DFT results

Task: estimate the r²SCAN+U result for GdMn2O5 (space group Pbam).
Answer: bulk-to-shear modulus ratio 1.99, speed of longitudinal sound waves 6.70 km s⁻¹, transverse acoustic velocity 3.68 km s⁻¹, Debye velocity 4.10 km s⁻¹, Debye temperature 545 K and amorphous limit of the lattice thermal conductivity 1.6 W/m-K

Q: What does r²SCAN+U give for Ca6Co3RhO12 (space group P-1)?
A: The bulk-to-shear modulus ratio is 2.09, the speed of longitudinal sound waves is 6.85 km s⁻¹, the transverse acoustic velocity is 3.70 km s⁻¹, the Debye velocity is 4.13 km s⁻¹, the Debye temperature is 544 K and the amorphous limit of the lattice thermal conductivity is 1.5 W/m-K.

Task: estimate the DFT (r2SCAN) result for LaBiO3 (space group No. 62).
Answer: bulk-to-shear modulus ratio 2.50, speed of longitudinal sound waves 4.32 km s⁻¹, transverse acoustic velocity 2.21 km s⁻¹, Debye velocity 2.47 km s⁻¹, Debye temperature 285 K and amorphous limit of the lattice thermal conductivity 0.73 W/m-K

Task: estimate the DFT (r2SCAN) result for SrCuP (space group P63/mmc).
Answer: bulk-to-shear modulus ratio 1.39, speed of longitudinal sound waves 5.39 km s⁻¹, transverse acoustic velocity 3.27 km s⁻¹, Debye velocity 3.61 km s⁻¹, Debye temperature 392 K and amorphous limit of the lattice thermal conductivity 0.88 W/m-K

Q: What does DFT (r2SCAN) give for CrPd3Au4 (space group No. 71) (remark: metallic, and in good metals electrons carry most of the heat)?
A: The bulk-to-shear modulus ratio is 3.43, the speed of longitudinal sound waves is 3.86 km s⁻¹, the transverse acoustic velocity is 1.77 km s⁻¹, the Debye velocity is 1.99 km s⁻¹, the Debye temperature is 235 K and the amorphous limit of the lattice thermal conductivity is 0.64 W/m-K.

Q: What does DFT (r2SCAN) give for Mg3ZrAu4 (space group No. 123) (remark: metallic, and in good metals electrons carry most of the heat)?
A: The bulk-to-shear modulus ratio is 2.75, the speed of longitudinal sound waves is 3.70 km s⁻¹, the transverse acoustic velocity is 1.83 km s⁻¹, the Debye velocity is 2.05 km s⁻¹, the Debye temperature is 233 K and the amorphous limit of the lattice thermal conductivity is 0.59 W/m-K.

Experimentally, GdMnO3 (Pnma) has a Debye temperature of 474 K (orthorhombic, 300 K).
Task: estimate the r²SCAN+U result for GdMnO3 (space group Pnma).
Answer: bulk-to-shear modulus ratio 2.20, speed of longitudinal sound waves 5.98 km s⁻¹, transverse acoustic velocity 3.19 km s⁻¹, Debye velocity 3.56 km s⁻¹, Debye temperature 467 K and amorphous limit of the lattice thermal conductivity 1.3 W/m-K

Q: What does DFT (r2SCAN) give for Ba6Ca7 (space group No. 166) (remark: metallic, and in good metals electrons carry most of the heat)?
A: The bulk-to-shear modulus ratio is 1.62, the speed of longitudinal sound waves is 3.02 km s⁻¹, the transverse acoustic velocity is 1.76 km s⁻¹, the Debye velocity is 1.95 km s⁻¹, the Debye temperature is 152 K and the amorphous limit of the lattice thermal conductivity is 0.25 W/m-K.

Task: estimate the r²SCAN+rVV10 result for SrTeS3 (space group P212121).
Answer: bulk-to-shear modulus ratio 1.71, speed of longitudinal sound waves 3.85 km s⁻¹, transverse acoustic velocity 2.20 km s⁻¹, Debye velocity 2.45 km s⁻¹, Debye temperature 249 K and amorphous limit of the lattice thermal conductivity 0.54 W/m-K

Task: estimate the DFT (r2SCAN) result for Ba7In(BO3)6 (space group No. 148) (remark: metallic, and in good metals electrons carry most of the heat).
Answer: bulk-to-shear modulus ratio 2.34, speed of longitudinal sound waves 4.53 km s⁻¹, transverse acoustic velocity 2.36 km s⁻¹, Debye velocity 2.64 km s⁻¹, Debye temperature 318 K and amorphous limit of the lattice thermal conductivity 0.84 W/m-K

Task: estimate the r²SCAN+rVV10 result for AsP (space group No. 10) (remark: metallic, and in good metals electrons carry most of the heat).
Answer: bulk-to-shear modulus ratio 1.44, speed of longitudinal sound waves 3.70 km s⁻¹, transverse acoustic velocity 2.22 km s⁻¹, Debye velocity 2.46 km s⁻¹, Debye temperature 261 K and amorphous limit of the lattice thermal conductivity 0.58 W/m-K

Task: estimate the r²SCAN+rVV10 result for ZrMo2O8 (space group No. 12).
Answer: bulk-to-shear modulus ratio 1.13, speed of longitudinal sound waves 3.95 km s⁻¹, transverse acoustic velocity 2.52 km s⁻¹, Debye velocity 2.77 km s⁻¹, Debye temperature 340 K and amorphous limit of the lattice thermal conductivity 0.85 W/m-K

Task: estimate the DFT (r2SCAN) result for ScNiAs2 (space group No. 129) (remark: metallic, and in good metals electrons carry most of the heat).
Answer: bulk-to-shear modulus ratio 2.10, speed of longitudinal sound waves 5.18 km s⁻¹, transverse acoustic velocity 2.80 km s⁻¹, Debye velocity 3.12 km s⁻¹, Debye temperature 366 K and amorphous limit of the lattice thermal conductivity 0.93 W/m-K

Q: What does DFT (r2SCAN) give for Ta4WCr (space group No. 123) (remark: metallic, and in good metals electrons carry most of the heat)?
A: The bulk-to-shear modulus ratio is 3.13, the speed of longitudinal sound waves is 4.42 km s⁻¹, the transverse acoustic velocity is 2.09 km s⁻¹, the Debye velocity is 2.35 km s⁻¹, the Debye temperature is 275 K and the amorphous limit of the lattice thermal conductivity is 0.74 W/m-K.

Task: estimate the DFT (r2SCAN) result for Ag2GaAl (space group No. 15) (remark: metallic, and in good metals electrons carry most of the heat).
Answer: bulk-to-shear modulus ratio 2.52, speed of longitudinal sound waves 4.26 km s⁻¹, transverse acoustic velocity 2.17 km s⁻¹, Debye velocity 2.43 km s⁻¹, Debye temperature 283 K and amorphous limit of the lattice thermal conductivity 0.73 W/m-K

Task: estimate the r²SCAN+rVV10 result for La4GeAs2 (space group I-42d) (remark: metallic, and in good metals electrons carry most of the heat).
Answer: bulk-to-shear modulus ratio 2.09, speed of longitudinal sound waves 3.97 km s⁻¹, transverse acoustic velocity 2.15 km s⁻¹, Debye velocity 2.40 km s⁻¹, Debye temperature 235 K and amorphous limit of the lattice thermal conductivity 0.50 W/m-K

Task: estimate the r²SCAN+rVV10 result for Ba2Sr5Bi3P2 (space group No. 139) (remark: metallic, and in good metals electrons carry most of the heat).
Answer: bulk-to-shear modulus ratio 1.70, speed of longitudinal sound waves 3.34 km s⁻¹, transverse acoustic velocity 1.91 km s⁻¹, Debye velocity 2.13 km s⁻¹, Debye temperature 186 K and amorphous limit of the lattice thermal conductivity 0.34 W/m-K

Task: estimate the r²SCAN+rVV10 result for SrLaPS (space group No. 160).
Answer: bulk-to-shear modulus ratio 1.57, speed of longitudinal sound waves 5.16 km s⁻¹, transverse acoustic velocity 3.03 km s⁻¹, Debye velocity 3.36 km s⁻¹, Debye temperature 330 K and amorphous limit of the lattice thermal conductivity 0.68 W/m-K

Q: What does DFT (r2SCAN) give for Pt2BiTe (space group P-6m2) (remark: metallic, and in good metals electrons carry most of the heat)?
A: The bulk-to-shear modulus ratio is 5.03, the speed of longitudinal sound waves is 3.41 km s⁻¹, the transverse acoustic velocity is 1.35 km s⁻¹, the Debye velocity is 1.53 km s⁻¹, the Debye temperature is 161 K and the amorphous limit of the lattice thermal conductivity is 0.43 W/m-K.

Q: What does DFT (r2SCAN) give for W8Mo (space group No. 139) (remark: metallic, and in good metals electrons carry most of the heat)?
A: The bulk-to-shear modulus ratio is 2.00, the speed of longitudinal sound waves is 5.37 km s⁻¹, the transverse acoustic velocity is 2.94 km s⁻¹, the Debye velocity is 3.28 km s⁻¹, the Debye temperature is 388 K and the amorphous limit of the lattice thermal conductivity is 0.99 W/m-K.

Q: What does DFT (r2SCAN) give for SrCu2Ge (space group No. 194) (remark: metallic, and in good metals electrons carry most of the heat)?
A: The bulk-to-shear modulus ratio is 1.99, the speed of longitudinal sound waves is 4.25 km s⁻¹, the transverse acoustic velocity is 2.33 km s⁻¹, the Debye velocity is 2.60 km s⁻¹, the Debye temperature is 284 K and the amorphous limit of the lattice thermal conductivity is 0.67 W/m-K.

Q: What does DFT (r2SCAN) give for ZnMnSe2 (space group No. 156)?
A: The bulk-to-shear modulus ratio is 2.78, the speed of longitudinal sound waves is 4.20 km s⁻¹, the transverse acoustic velocity is 2.07 km s⁻¹, the Debye velocity is 2.32 km s⁻¹, the Debye temperature is 240 K and the amorphous limit of the lattice thermal conductivity is 0.56 W/m-K.

Task: estimate the DFT (r2SCAN) result for LaScNpO6 (space group No. 163).
Answer: bulk-to-shear modulus ratio 2.63, speed of longitudinal sound waves 5.42 km s⁻¹, transverse acoustic velocity 2.72 km s⁻¹, Debye velocity 3.05 km s⁻¹, Debye temperature 369 K and amorphous limit of the lattice thermal conductivity 1.0 W/m-K

Task: estimate the DFT (r2SCAN) result for YZn11Al (space group No. 12) (remark: metallic, and in good metals electrons carry most of the heat).
Answer: bulk-to-shear modulus ratio 1.49, speed of longitudinal sound waves 5.04 km s⁻¹, transverse acoustic velocity 3.00 km s⁻¹, Debye velocity 3.33 km s⁻¹, Debye temperature 399 K and amorphous limit of the lattice thermal conductivity 1.0 W/m-K